DFT results

crystal & case & theory & remark & thermodynamic threshold (T = 0 K) [eV] \\
\hline
ionizing electron–GaF$_{3}$(C$_{2}$H$_{4}$) collision in the gas phase that yields the GaF$_{3}$ cation, a neutral C$_{2}$H$_{4}$ fragment and 2 free electrons & - & PBE0-D3(BJ)//ωB97X-D3(BJ) & not checked against measurements & 14.37 \\
gas-phase dissociative ionization e⁻ + Htriaz → triaz + H⁺ + 2 e⁻ & parent molecule: 1,3-diisopropyltriazene, triaz: the neutral radical of the 1,3-diisopropyltriazenido ligand & PBE0-D3(BJ)//ωB97X-D3(BJ) & - & 17.33 \\